Calculated properties

We ran transition-state theory on HSE06-D3(BJ)//r2SCAN+rVV10 on H2O adsorbed on a full inhibitor layer of (dimethylamino)trimethylsilane (bound by SiMe3(NMe2) + H* → SiC3H9* + C2H7N; 0.7 per nm²) on SiOCH, modeled as methylated amorphous SiO$_{2}$ with 2.8 Si-CH$_{3}$ and 1.4 OH per nm² (1.45 nm² supercell) (remark: r2SCAN+rVV10 missed its lab check on layers' densities and losses; one patch of a glass that a learned potential made; the slab may have a lower form) and found that its Arrhenius activation energy for molecular desorption (250 °C) is 0.19 eV, its log10 k$_{des}$ (k$_{des}$ in s⁻¹) for desorption of the intact molecule at 150 °C is 12.2, its log10 k$_{des}$ (k$_{des}$ in s⁻¹) for desorption of the intact molecule at 250 °C is 12.6, its log10 k$_{des}$ (k$_{des}$ in s⁻¹) for desorption of the intact molecule at 350 °C is 12.9 and its log10 k$_{des}$ (k$_{des}$ in s⁻¹) for desorption of the intact molecule at 450 °C is 13.1.
We ran transition-state theory on r2SCAN+rVV10 on tetraisopropoxohafnium adsorbed on a full inhibitor layer of (dimethylamino)trimethylsilane (bound by SiMe3(NMe2) → SiC5H14N* + ½ H2; 2.0 per nm²) on clean (110) surface of tungsten (1.48 nm² supercell) (remark: not checked against measurements; with estimated vibrations) and found that its Arrhenius activation energy for molecular desorption (250 °C) is 0.73 eV, its lg(A/s⁻¹) for desorption of the undissociated molecule, T = 250 °C is 19.9, its log10 k$_{des}$ (k$_{des}$ in s⁻¹) for desorption of the intact molecule at 150 °C is 11.2 and its log10 k$_{des}$ (k$_{des}$ in s⁻¹) for desorption of the intact molecule at 250 °C is 12.9.
We ran transition-state theory on rev-vdW-DF2//r2SCAN+rVV10 on H2O adsorbed on a full inhibitor layer of acetylacetone (enol) (bound by Hacac → C5H7O2* + ½ H2; 3.4 per nm²) on bare (100) face of TiN (1.78 nm² supercell) (remark: r2SCAN+rVV10 missed its lab check on layers' densities and losses) and found that its Arrhenius activation energy for molecular desorption (250 °C) is 0.90 eV, its log10 k$_{des}$ (k$_{des}$ in s⁻¹) for desorption of the intact molecule at 150 °C is 6.2, its log10 k$_{des}$ (k$_{des}$ in s⁻¹) for desorption of the intact molecule at 250 °C is 8.3, its log10 k$_{des}$ (k$_{des}$ in s⁻¹) for desorption of the intact molecule at 350 °C is 9.7 and its log10 k$_{des}$ (k$_{des}$ in s⁻¹) for desorption of the intact molecule at 450 °C is 10.6.
When HfCl4 adsorbed on a full inhibitor layer of HCOOH (bound by HCOOH + NH2* → CHO2* + NH3; 4.3 per nm²), less one molecule per cell, on a-Si$_{3}$N$_{4}$ with an areal density of 4.3 per nm² for NH$_{2}$ and 4.3 per nm² for NH (1.16 nm² supercell) is calculated with transition-state theory on optB88-vdW//r2SCAN+rVV10 (remark: not checked against measurements; one patch of a glass that a learned potential made; the slab has a lower form; with estimated vibrations), the Arrhenius activation energy for molecular desorption (250 °C) is 1.54 eV, the log10 k$_{des}$ (k$_{des}$ in s⁻¹) for desorption of the intact molecule at 150 °C is -0.4, the log10 k$_{des}$ (k$_{des}$ in s⁻¹) for desorption of the intact molecule at 250 °C is 3.1 and the log10 k$_{des}$ (k$_{des}$ in s⁻¹) for desorption of the intact molecule at 350 °C is 5.4.
We ran transition-state theory on optB88-vdW//r2SCAN+rVV10 on dicobalt hexacarbonyl tert-butylacetylene adsorbed on bare Ru(0001) (1.01 nm² cell) (remark: not checked against measurements; the adsorbed molecule has a nearly broken bond) and found that its Arrhenius activation energy for molecular desorption (250 °C) is 5.92 eV, its log10 k$_{des}$ (k$_{des}$ in s⁻¹) for desorption of the intact molecule at 150 °C is -47.4, its log10 k$_{des}$ (k$_{des}$ in s⁻¹) for desorption of the intact molecule at 250 °C is -33.9, its log10 k$_{des}$ (k$_{des}$ in s⁻¹) for desorption of the intact molecule at 350 °C is -24.8 and its log10 k$_{des}$ (k$_{des}$ in s⁻¹) for desorption of the intact molecule at 450 °C is -18.2.
When bis(cyclopentadienyl)dimethylhafnium adsorbed on a full inhibitor layer of trimethoxy(propyl)silane (bound by Si(nPr)(OMe)3 + H* → SiC5H13O2* + CH4O; 2.5 per nm²) on amorphous HfO$_{2}$ with 6.7 OH/nm² (1.19 nm² supercell) is calculated with transition-state theory on optB88-vdW//r2SCAN+rVV10 (remark: not checked against measurements; one patch of a glass that a learned potential made; with estimated vibrations), the Arrhenius activation energy for molecular desorption (250 °C) is 0.78 eV, the log10 k$_{des}$ (k$_{des}$ in s⁻¹) for desorption of the intact molecule at 150 °C is 8.5, the log10 k$_{des}$ (k$_{des}$ in s⁻¹) for desorption of the intact molecule at 250 °C is 10.3 and the log10 k$_{des}$ (k$_{des}$ in s⁻¹) for desorption of the intact molecule at 350 °C is 11.5.
When RuO4 adsorbed on a full inhibitor layer of acetic acid (bound by AcOH → C2H3O2* + ½ H2; 6.7 per nm²) on clean (111) surface of copper (1.48 nm² supercell) is calculated with transition-state theory on r2SCAN+rVV10 (remark: not checked against measurements; the adsorbed precursor is ionized, so this holds only at about one per cell; with estimated vibrations), the Arrhenius activation energy for molecular desorption (250 °C) is 0.79 eV, the lg(A/s⁻¹) for desorption of the undissociated molecule, T = 250 °C is 15.4, the log10 k$_{des}$ (k$_{des}$ in s⁻¹) for desorption of the intact molecule at 150 °C is 5.9, the log10 k$_{des}$ (k$_{des}$ in s⁻¹) for desorption of the intact molecule at 250 °C is 7.8 and the log10 k$_{des}$ (k$_{des}$ in s⁻¹) for desorption of the intact molecule at 350 °C is 9.0.
When MoOCl4 adsorbed on a full inhibitor layer of (dimethylamino)trimethylsilane (bound by SiMe3(NMe2) + H* → SiC3H9* + C2H7N; 2.7 per nm²), less one molecule per cell, on amorphous Al$_{2}$O$_{3}$ with 7.2 OH/nm² (1.11 nm² supercell) is calculated with transition-state theory on r2SCAN+rVV10 (remark: not checked against measurements; one patch of a glass that a learned potential made; the slab has a lower form; with estimated vibrations), the Arrhenius activation energy for molecular desorption (400 °C) is 0.69 eV, the lg(A/s⁻¹) for desorption of the undissociated molecule, T = 400 °C is 16.6, the log10 k$_{des}$ (k$_{des}$ in s⁻¹) for desorption of the intact molecule at 250 °C is 9.9, the log10 k$_{des}$ (k$_{des}$ in s⁻¹) for desorption of the intact molecule at 400 °C is 11.4 and the log10 k$_{des}$ (k$_{des}$ in s⁻¹) for desorption of the intact molecule at 550 °C is 12.4.